Calculated properties

Ga1 Mo6 Ru1 (Pm$\bar{3}$) | r2SCAN | saturation magnetic polarisation J$_{s}$ 0.11 T | spin polarization at the Fermi level -5 %
Fe11 V1 Y1 (Imm2) | r2SCAN | saturation magnetic polarisation J$_{s}$ 1.68 T | spin polarization at the Fermi level -29 %
O9 Rb3 Th1 U2 (P3m1) | r2SCAN+U | saturation magnetic polarisation J$_{s}$ 0.046 T
Ni1 O24 P6 Sn2 Ti3 (R3) | r2SCAN+U | saturation magnetic polarisation J$_{s}$ 0.050 T
Be2 F8 Mo1 Rb1 (R$\bar{3}$) | r2SCAN+U | saturation magnetic polarisation J$_{s}$ 0.21 T
Ag2 C1 O1 Sc6 (Fm$\bar{3}$m) | r2SCAN | saturation magnetic polarisation J$_{s}$ 0.16 T | spin polarization at the Fermi level -58 %
Ag1 Cl6 Na1 Np1 (P$\bar{3}$1c) | r2SCAN+U | saturation magnetic polarisation J$_{s}$ 0.14 T
Ac1 Nb1 O6 V1 (C2) | r2SCAN+U | saturation magnetic polarisation J$_{s}$ 0.093 T
S1 Sb2 Ti6 (P$\bar{6}$2m) | r2SCAN | saturation magnetic polarisation J$_{s}$ 0.054 T | spin polarization at the Fermi level 3 %
NaEuP3O9 (P-1) | r2SCAN | saturation magnetic polarisation J$_{s}$ 0.44 T
I8 Np1 Sn2 Tl1 (P2/m) | r2SCAN+U | saturation magnetic polarisation J$_{s}$ 0.086 T
Co6 La12 Sb1 (Im$\bar{3}$) | r2SCAN | saturation magnetic polarisation J$_{s}$ 0.012 T | spin polarization at the Fermi level -1 %